formula, space group, method, heat of formation [eV atom⁻¹]
ordered In0.875Al0.125As, F-43m, r2SCAN+rVV10, -0.38
LiAg3Mg4Zn4Al4O16, C2/m, r2SCAN, -2.24